Computed values

* amorphous Ga-Zn-O with Ga:Zn = 5:1, Ga atom (with a share of the trapped electrons; neighbours O at 1.90, 1.91 and 2.09 Å; nearest metal Ga at 2.54 Å; 1.79 Å from the defect) at an O vacancy holding one H (charge -1; as H on metal; the missing O was bonded to 2 Ga and 1 Zn; nearest metals Ga at 1.2 Å, Ga at 1.8 Å, Zn at 2.5 Å, Ga at 3.3 Å and Ga at 3.3 Å): r2SCAN ΔSCF (remark: not checked against measurements; a learned potential made the glass; metals trap two of the electrons, and in HSE06 such forms are almost never as stable as charge +1; without the cell's charged background, about 0.2 eV higher per unit of positive charge) Ga 2p XPS binding energy shift vs. the mean over Ga atoms in the defect-free film -0.93 eV
* Ge(100)-(2×1)-H with singly H-terminated dimer atoms, reaction Ge-H* + BCl3 → Ge-BCl2* + HCl (ligand exchange on a hydrogen-ended surface), 1.28 nm² supercell: r2SCAN+rVV10 (remark: not checked against measurements) activation barrier relative to the adsorbed state 1.35 eV, transition-state energy relative to the separated reactants 1.05 eV, activation energy of the reverse reaction starting from the adsorbed products 0.75 eV, overall energy barrier including desorption (largest rise from any state to a later one) 1.35 eV
* SiHOC(CH₃)(CHC(CH₃)(O))(ads) → acac(ads) + SiH(ads) on CoSi(100) (Co/Si-terminated), acac: acetylacetonate: RPBE//rev-vdW-DF2 (remark: not checked against measurements) energy change of the surface reaction, each species adsorbed on its own 0.26 eV
* monoclinic hafnia (P2₁/c), N incorporated on the O sublattice, 4-fold Hf-coordinated O site, mean distance 2.20 Å, total magnetic moment 1 μB for q = 0 and 0 μB for q = -1, metastable configuration for q = 0: r2SCAN meta-GGA (remark: one charge is never the lowest (negative U); such values missed their lab check) effective vibrational energy ħΩ of the charge 0 state along the 0/-1 configuration coordinate 26 meV, E_rel (q = -1, from the q = 0 geometry) 1.16 eV, Huang–Rhys factor in charge state -1, starting from the geometry of charge state 0 31, effective vibrational energy ħΩ of the charge -1 state along the 0/-1 configuration coordinate 32 meV, PL FWHM (0 K, electron capture, initial charge 0) 0.53 eV
* gallium(III) phosphide (GaP), Tc incorporated on the Ga sublattice, total magnetization (μB): 1 for q = +1, 0 for q = 0: HSE06 hybrid DFT generalised configuration coordinate offset ΔQ between the +1 and 0 charge states 1.00 amu^½ Å, largest atom displacement on changing charge state, +1/0 0.03 Å
* an extra Ba atom in organosilicate glass (SiCOH) with CH2 as a quarter of its bridges, charge 0, mean over cells' lowest sites: PBEsol on r2SCAN geometries (remark: not checked against measurements; the glass is a bond-switching model) E_sol (ref. bulk Ba) -0.10 eV, solution energy relative to a free barium atom -2.21 eV
* Si(100)-(2×1) passivated with one H per dimer atom (two per dimer) at an adsorbed HCl coverage of 5.1 per nm², reaction HCl(g) → HCl(surface, split or whole), 1.18 nm² supercell: rev-vdW-DF2//r2SCAN+rVV10 (remark: r2SCAN+rVV10 missed its lab check on metals; a rebuilt layer, which a real surface needn't reach) cumulative average reaction energy up to this coverage, starting from zero -0.89 eV, mean reaction energy between 3.4 nm⁻² and this coverage -0.89 eV
* cubic niobium metal (Nb) (Im3̄m), aluminum on the niobium sublattice at the γus configuration for (110) slip by 1/2[11̄1]: r2SCAN meta-GGA Bader charge of Al at the site nearest the fault plane -0.20 e, dNN(Al), site closest to fault plane 2.805 Å, Bader charge on Al in the bulk-like region far from the fault -0.27 e, distance between Al and its closest neighboring atom, far from the fault 2.877 Å, relaxation volume far from the fault -2.4 Å³
* organosilicate glass (SiCOH) with CH2 as a quarter of its bridges (modelled as Si32C16O48H32), reaction Si-O + NH3 → Si-NH2 + H-O of one molecule with one Si-O bond, at one 1.62 Å bond picked for a low transition state, with the attacked Si bonded to 4 O, and the leaving O to 2 Si at an angle of 162° to the bond: r2SCAN on r2SCAN+rVV10 geometries (remark: barely checked against measurements; the glass is a bond-switching model; probably about 0.2 eV too low, to judge by coupled cluster on molecules) TS energy (relative to the isolated molecule and bare glass) 1.32 eV, ETS − E(lowest state of the molecule beside the bond) 1.40 eV
* bare ruthenium(0001), bis(ethylcyclopentadienyl)ruthenium adsorbed on a full inhibitor layer of isopropanol (bound by iPrOH → C3H7O* + ½ H2; 3.8 per nm²), surface cell area 1.57 nm²: rev-vdW-DF2//r2SCAN+rVV10 (remark: not checked against measurements) molecular adsorption energy (negative if bound) -0.54 eV
* isolated system of one neutral cobalt atom and one neutral mercury atom, lowest state found, φ defined by V(r) = (Z_1Z_2e²/4πε_0r)φ(r): scalar-relativistic r2SCAN (remark: not checked against measurements; r2SCAN's free Co atom has a configuration that isn't the lowest in CCSD(T)) screening function of the repulsive pair potential at 1.6 Å 0.000674, screening function of the repulsive pair potential at 1.8 Å 0.000284, screening function of the repulsive pair potential at 2 Å 8.73e-05, screening function of the repulsive pair potential at 2.2 Å -2.44e-06, screening function of the repulsive pair potential at 2.4 Å -3.74e-05
* hydrogenated amorphous silicon carbide (a-SiC:H, 42 at.% H, Si₄₀C₄₄H₆₀ cell), reaction Si-Si + NH3 → Si-NH2 + H-Si of one molecule with one Si-Si bond, for the bond with the lowest-energy transition state found: PBE0-D3(BJ) on r2SCAN+rVV10 geometries (remark: barely checked against measurements; the glass is a bond-switching model; probably about 0.2 eV too low, to judge by coupled cluster on molecules) ETS − E(lowest state of the molecule beside the bond) 1.55 eV
* AbA/CaC/AcA-stacked 3-layer WS₂, stacking notation starts at the bottom, capitals mark anions: HSE06 on r2SCAN+rVV10 geometries (remark: not checked against measurements) VB edge position at Γ relative to E_vac on the upper side -5.599 eV, fraction of the VBM state localized on layer 1 from the bottom 26 %, fraction of the VBM state localized on layer 2 from the bottom 56 %, fraction of the VBM state localized on layer 3 from the bottom 18 %, K-valley conduction band edge Ec relative to the vacuum level on the upper side -3.807 eV, CBM weight on layer 1 from the bottom 0.00 %
* nitrogen substituting for oxygen together with added fluorine near the amorphous Al₂O₃/amorphous InGaZnO₄ interface, within non-crystalline InGaZnO₄, 6.5 Å from interface no. 1: r2SCAN meta-GGA (remark: one site in one model; not checked against measurements) binding energy of F relative to a free F atom (positive if bound), charge state -1 before and after binding 2.88 eV, binding energy with respect to atomic F (positive = exothermic binding) at EF = EC of amorphous InGaZnO₄ 3.32 eV
* amorphous InGaZnO₄ with 6.9 OH groups/nm², surface In atom (bonded to 4 O, and to Cl of the adsorbate; 1.3 Å below the adsorbate-free surface's top heavy atom) beside reacted SiMe3Cl (split into C3H9Si (on O) and Cl (on In)), coverage = 0.86/nm2: r2SCAN on r2SCAN+rVV10 geometries (remark: one small patch, and a learned potential made the glass; the surface is metastable, as it has a lower form; other products may be lower) Bader effective charge of indium in the ground state 1.90 e, Bader charge on core-ionised In, counting the hole's positive charge 2.31 e
* P42/nmc tetragonal HfO₂ containing 18.8% tin on the metal sites, unstressed, disorder represented by a single Hf₂₆Sn₆O₆₄ quasirandom cell: r2SCAN+rVV10 (remark: the tetragonal cell is distorted, and is tetragonal only on average) V per cation 33.58 Å³
* F_O in amorphous In-Zn oxide (In:Zn = 5:1), at an O site with original bond lengths of 1.86 and 1.98 Å (Zn–O) and 2.04 Å (In–O), EF at the CBM, relative to ½F₂ and ½O₂: r2SCAN meta-GGA (remark: a learned potential made the glass; not checked against measurements; one site in one model; the ion has left its site, so it's more like an interstitial near a neutral vacancy; in a larger cell the conduction band may take its electrons; includes a lasting rearrangement of the glass) charged-state formation energy (q = -1) -0.30 eV
* the gas-phase dissociative ionization e⁻ + BH(OiPr) → B(OiPr)⁺ + H + 2 e⁻: r2SCAN-D4//ωB97X-D3(BJ) (remark: not checked against measurements) reaction threshold energy from thermochemistry at 0 K 10.86 eV
* gas-phase reaction SiBr2 → SiBr + Br: ωB97M(2)//PBE0-D3(BJ) bond dissociation enthalpy (BDE) at 298 K 363.2 kJ mol⁻¹
* bare (001) surface of C54-TiSi₂, surface Ti atom (bonded to 8 Si, and to F of the adsorbate; 0.1 Å above the adsorbate-free surface's top heavy atom) beside intact adsorbed SiF4, coverage = 0.64/nm2: PBEsol ΔSCF on r2SCAN+rVV10 geometries (remark: its lab check passed, but had no case like this; the thin slab distorts; the surface is metastable, as it has a lower form; a bond of the surface opens) titanium 2p3/2 core-electron binding energy shift (ΔCEBE) from the same level in the substrate 0.79 eV
* bare W(110), reaction HfCpCl3 → Hf(C5H5)Cl2* + Cl* (HfCpCl3 = trichloro(cyclopentadienyl)hafnium), 1.13 nm² cell: r2SCAN+rVV10 (remark: not checked against measurements) reaction energy to the adsorbed products, relative to the separated reactants -3.40 eV
* NH₂/NH-terminated amorphous Si₃N₄ (4.3 NH₂/nm², 4.3 NH/nm²), inhibitor layer of ethanol (bound by EtOH → C2H5O* + H*, opening a bond of the surface), inhibitor coverage 0.9 nm⁻² (molecules), 1.16 nm² cell: r2SCAN+rVV10 (remark: one patch of a glass that a learned potential made; sensitive to the site; the slab has a lower form; this layer may not form) HOMO level of the slab relative to vacuum -4.62 eV, E_LUMO of the slab relative to E_vac -0.74 eV
* cubic copper (Cu) (Fm3̄m), substitutional-interstitial Zr-N pair (Zr on the Cu site), 108-site supercell, pair separation 1.99 Å, 4 common host neighbors, N coordinated by 5 Cu: r2SCAN meta-GGA minimum N-Cu distance 1.90 Å
* Al(CH₃)₂ adsorbed on RhAl(110) exposing both Al and Rh atoms: rev-vdW-DF2 adsorbate net charge from Bader charge analysis 0.81 e, ΔΦ upon adsorption (1 adsorbate per 1.01 nm²) -0.46 eV, top harmonic vibrational frequency of the adsorbed species 3027 cm-1
* scandium- and niobium-codoped HfO₂, space group Pbcn (No. 60), cation-site fractions 3.12% Sc and 3.12% Nb, unstressed, disorder represented by a single Hf₃₀ScNbO₆₄ quasirandom cell: HSE06 on r2SCAN+rVV10 geometries (remark: not checked against measurements) energy relative to the polar orthorhombic Pca2_1 phase -10.0 meV per formula unit
* F⁻ production by DEA to gas-phase ZrF(NH₂) with Zr(NH₂) as the neutral fragment: ωB97M-V//ωB97X-D3(BJ) (remark: not checked against measurements; a ground state's spin is unsure) reaction threshold energy from thermochemistry at 0 K 3.25 eV
* the reaction Si3H8* → SiH3SiH2* + SiH3* on Ni/Si-terminated NiSi(111): rev-vdW-DF2 (remark: not checked against measurements) energy change of the surface reaction, each species adsorbed on its own -1.43 eV
* CaCo2Si2 (I4/mmm), r2SCAN structure: HSE06 hybrid DFT (ρ₀λ)_a, constant mean free path 19.7 ×10⁻¹⁶ Ω m², c-axis ρ₀λ figure of merit in the constant-mean-free-path approximation 12.4 ×10⁻¹⁶ Ω m², product of bulk resistivity and electron mean free path ρ0λ (constant λ, conductivity averaged over directions) 16.5 ×10⁻¹⁶ Ω m²
* gallium(III) nitride (GaN), Ni in an interstitial position, lowest-energy configuration for each charge state: r2SCAN meta-GGA (remark: not checked against measurements) ε(+/0) − Ev 1.47 eV, d(ET − EV)/dp, +1/0 level 7 meV/GPa, linear pressure coefficient of E_CBM − ε(+1/0) 29 meV/GPa
* MFM capacitor of tetragonal (P4mm) BaTiO₃ (001) with its Ni-terminated NiAl(001) top and bottom electrodes shorted, monodomain ferroelectric of 17 cation planes with TiO₂ terminations, CsCl-type NiAl epitaxially strained to it, atomically sharp interfaces, planes counted from the interface with negative bound polarization charge: r2SCAN+rVV10 (remark: not checked against measurements) Bader charge averaged over the cations in cation plane 1 2.15 e, Bader charge averaged over the cations in cation plane 2 1.57 e, Bader charge averaged over the cations in cation plane 3 2.29 e, Bader charge averaged over the cations in cation plane 4 1.56 e, Bader charge averaged over the cations in cation plane 5 2.29 e, Bader charge averaged over the cations in cation plane 6 1.56 e
* MoF₆* + B* → MoF₅* + BF* on Mo(110): harmonic transition-state theory on rev-vdW-DF2 (remark: this method missed its lab check on barriers; an adsorbed state has a lower form, perhaps behind a barrier; further bonds break past the saddle) log10(kf/s⁻¹) at 200 °C, per site at unit coverages 4.0, log10(kf/s⁻¹) at 300 °C, per site at unit coverages 5.7, log10(kf/s⁻¹) at 400 °C, per site at unit coverages 6.8
* titanium mononitride (TiN): RPBE unit-cell edge length a 4.274 Å [measured: a = 4.24 Å (cubic, 298 K)]